According to HSEsol, CuTa3O8 (space group Pmmn) has a computed band gap of 1.78 eV.